Computed values

We ran LAK on r²SCAN geometries on an In atom (bonded to 4 O; to 5 O without the defect; 3.12 Å from the defect) at interstitial H (charge -1; as a hydroxyl; nearest metals Zn at 2.3 Å, In at 2.4 Å, Zn at 2.5 Å, Zn at 2.6 Å and In at 3.1 Å) in amorphous In-Zn-O with In:Zn = 1:2 (remark: such values missed their lab check, which had only other elements; a learned potential made the glass; it may ionize in a larger cell; metals trap two of the electrons, and in HSE06 such forms are almost never as stable as charge +1; includes a lasting rearrangement of the glass) and found that its ¹¹⁵In quadrupole coupling C_Q (eQV_zz/h) is 191 MHz.